First-principles data

## LuCdSn2 (space group P4/nmm, tetragonal)
PBEsol results
lowest optical phonon at the zone centre (negative if imaginary): 52.57 cm⁻¹

## Ag3AsSe3 (space group R3c, rhombohedral)
LDA results
theoretical band gap: 0.7 eV

## 1T-NbS2 (space group P-3m1, trigonal), at 0.5 GPa
HLE17 results
density of states within about 0.2 eV of the Fermi level: 0.692 states/eV per atom
mean Fermi velocity: 3.825 10⁵ m/s

## BaB2PbO6 (space group R-3, rhombohedral)
N12 results
hole mass (harmonic mean over directions): 3.110 m_e

## MoC (space group P6_3/mmc, hexagonal)
PBEsol results
elastic Debye temperature: 782.3 K
measured: MoC (phase not stated): Debye temperature = 620 K

## C3H3BrN2O3 (space group P2_1/m, monoclinic), biaxially strained by +1% in the (001) plane, cell otherwise fixed
rVV10 results
energy relative to the unstrained cell: 0.177 meV/atom
mean in-plane stress, positive in tension: 0.228 GPa

## tetragonal LaVO4 (space group I4_1/amd, tetragonal), biaxially strained by +2.25% in the (001) plane, cell otherwise fixed
CHGNet 0.3.0 (machine-learned potential) results
energy relative to the unstrained cell: 7.727 meV/atom
mean in-plane stress, positive in tension: 3.412 GPa

## Ca2HfNb3Ir4 (space group C222, orthorhombic), at 6 GPa
LAK results
theoretical band gap: 0.0 eV

## UGa (space group P-6m2, hexagonal)
PBEsol results
remark: doubtful
largest spin moment on one atom: 0.384 μB

## TiCo2NiSi5 (space group P3m1, trigonal)
PET-OMat-S (machine-learned potential) results
energy of formation: -0.5 eV/atom

## ordered In0.75Al0.25P (space group Cm, monoclinic)
r²SCAN results
density: 4.233 g/cm³
mean distance to the nearest neighbour: 2.460 Å
lattice constant a: 15.18 Å
lattice constant b: 4.085 Å
lattice constant c: 7.078 Å
β of the conventional cell: 117.7 °

## La6P2SbAs3 (space group Cm)
r2SCAN+D3(BJ)-ATM results
theoretical band gap: 0.0 eV

## Ni2Si (space group Fm-3m, cubic), same cell size and shape as Pd2Si
PBEsol results
net moment: 0.0 μB/atom

## Cd2HfZrN4 (space group Imma), Imma order with 62% unlike pairs
LDA results
theoretical band gap: 0.0 eV

## CaBiSe2Br (space group C2/m, monoclinic), biaxially strained by +1.5% in the (001) plane
r²SCAN results
mean electron mass: 0.32 m_e

## La3YIn4 (space group P4/mmm, tetragonal), uniaxial strain ∥ [100]: +4.5%
HSE06 results
theoretical band gap: 0.0 eV

## V4W (space group I4/m, tetragonal)
HSE06 results
bulk modulus: 228 GPa

## NbSn2S6 (space group C2/m, monoclinic)
r2SCAN+rVV10 results
remark: doubtful: it includes the strain energy of another functional's geometry
energy of formation: -0.7 eV/atom

## TiMo4Ru (space group C2/m, monoclinic)
r²SCAN results
density of states within about 0.2 eV of the Fermi level: 0.729 states/eV per atom

## MgLa3O (space group Pm-3m), at 2 GPa
LDA results
density of states within about 0.2 eV of the Fermi level: 0.779 states/eV per atom

## MgZn3STe3 (space group R3m)
PBEsol results
hole mass (harmonic mean over directions): 0.250 m_e
shear modulus (Hill average): 19.27 GPa
Young's modulus (Hill average): 51.18 GPa
elastic constant C11: 78.84 GPa
elastic constant C12: 34.32 GPa

## SmPt2Zn2 (space group P4/mmm, tetragonal), biaxially strained by +0.8% in the (110) plane
PBEsol results
spin polarisation near the Fermi level: 84.39 %
mean in-plane stress, positive in tension: 1.260 GPa

## La3Pd4Ga4 (space group Immm)
PET-OMAD-S (machine-learned potential) results
remark: doubtful: it relaxed to a cell whose proportions differ from the given one's by over 8%
energy of formation: -0.8 eV/atom

## Ti3VCrN5 (space group R3m, rhombohedral), biaxially strained by +2% in the (0001) plane
MGGAC results
net moment: 0.3 μB/atom

## Ir4Bi4TeS3 (space group R3, rhombohedral)
LAK results
theoretical band gap: 0.6 eV

## zinc-blende BeTe, uniaxial strain ∥ [110]: +2.4%
M08-SO results
theoretical smallest direct gap: 6.167 eV
measured: unstrained BeTe (F-43m): smallest direct gap = 4.1 eV (298 K)

## 3R-WS2 (space group R3m, rhombohedral), +3% shear deformation between [1-100] and [11-20]
HSE06+D3 results
mean distance to the nearest neighbour: 2.379 Å
shortest distance from W to its first shell of neighbours: 2.379 Å
longest distance from W to its first shell of neighbours: 2.403 Å

## Fe3Pt (space group P2/m, monoclinic)
HSE06 results
remark: doubtful: it includes the strain energy of another functional's geometry
energy of formation: -0.3 eV/atom

## Ga6AlN3As4 (space group R3m, rhombohedral)
PET-OMat-S (machine-learned potential) results
energy of formation: -0.1 eV/atom

## Ba5Bi2OSe (space group P4/mmm, tetragonal), same cell size and shape as Ba5Bi2OTe
r²SCAN results
theoretical smallest direct gap: 0.873 eV

## ordered Hf0.5Ti0.5Cr2 (space group Pmma, orthorhombic), -4.5% axial strain along [100] at fixed cross-section
vdW-DF3-opt2 results
density of states within about 0.4 eV of the Fermi level: 0.707 states/eV per atom

## Cd8SeS3Te4 (space group C2, monoclinic), same cell size and shape as Hg8SeS3Te4
PBEsol results
mean electron mass: 0.06 m_e